DFT results

copper (Cu) (Fm-3m), Bi impurity on the (111) surface, substitutional Bi on a first-layer Cu site at the base of the {100}-microfaceted (A) step of unreconstructed (557), terrace width 12.4 Å, Bi spacing 7.6 Å along the step
functional: DFT-PBEsol
height h above the ideal (unrelaxed) step edge: -0.79 Å
Δx from the unrelaxed step edge (+x towards the lower terrace): 1.90 Å
closest Bi-Cu contact: 2.50 Å